First-principles data

HSE06+D3 gives CuCdAuSiTe4 (Pc) a ΔEf of -0.16 eV atom⁻¹.
r2SCAN gives Th2YN (P6_3/mmc, hexagonal) a ΔEf of -0.67 eV atom⁻¹.
r2SCAN gives Ca6Sn2NF (Fm-3m) a ΔEf of -1.44 eV atom⁻¹.
r2SCANh gives GeSb2O5 (Cmc2_1, orthorhombic) a ΔEf of -1.50 eV atom⁻¹.
r2SCAN gives Ca10Se3F16 (Pmm2, orthorhombic) a ΔEf of -3.79 eV atom⁻¹.
HSE06 gives WHfCu6Te8 (F-43m, cubic) a ΔEf of -0.35 eV atom⁻¹.
r2SCAN gives Pb2Ba (P-3m1, trigonal) a ΔEf of -0.65 eV atom⁻¹.
r2SCAN+U gives TiPt2O6 (Pbcn, orthorhombic) a ΔEf of -1.55 eV atom⁻¹.
HSE06 gives Ir2GeSiP2 (Pm, monoclinic) a ΔEf of -0.69 eV atom⁻¹.
r2SCAN predicts that CoFe5B2 (I-4m2, tetragonal) has a ΔEf of -0.21 eV atom⁻¹.
r2SCAN gives AuZnAgI4 (I-4, tetragonal) a ΔEf of -0.36 eV atom⁻¹.
HSE06 gives MgZnS2 (I-42d) a ΔEf of -1.26 eV atom⁻¹.
HSE06 predicts that CaScInO4 (Pnma) has a ΔEf of -2.79 eV atom⁻¹.
r2SCAN gives Ga2Al3SeI9 (P1) a ΔEf of -0.69 eV atom⁻¹.
r2SCAN predicts that InNbO3 (R3m) has a ΔEf of -2.17 eV atom⁻¹.
r2SCAN predicts that LiTiO2 (Pmc21) has a ΔEf of -2.84 eV atom⁻¹.
rev-vdW-DF2 gives Ta2Te3 (C2/m, monoclinic) a ΔEf of -0.33 eV atom⁻¹.
r2SCAN gives Ti2LaCaO5N (Pc, monoclinic) a ΔEf of -3.21 eV atom⁻¹.
r2SCAN gives Al2Co2Si (P-3m1, trigonal) a ΔEf of -0.45 eV atom⁻¹.
r2SCAN+rVV10 gives InMgBr3 (Pnma, orthorhombic) a ΔEf of -1.32 eV atom⁻¹.
PBEsol predicts that Be3BN (R-3m, rhombohedral) has a ΔEf of -0.28 eV atom⁻¹.
r2SCAN predicts that Pt5Si3 (Imm2, orthorhombic) has a ΔEf of -0.68 eV atom⁻¹.
r2SCAN predicts that SnGe2O6 (P321, trigonal) has a ΔEf of -1.82 eV atom⁻¹.
r2SCAN gives Ti4B2C2O (P-3m1) a ΔEf of -1.47 eV atom⁻¹.